First-principles data

[LDA] ordered SnSe₀.₂₅Te₀.₇₅ [P4/mmm, no. 123], at the lattice parameters of Ge₄SeTe₃: N(E) within ~0.2 eV of EF = 0.121 states/eV per atom
[PBE+U] CaEuAl₈ [Cmmm, no. 65] (remark: doubtful): N(E) within ~0.2 eV of EF = 0.293 states/eV per atom, spin polarization near EF = 6.84 %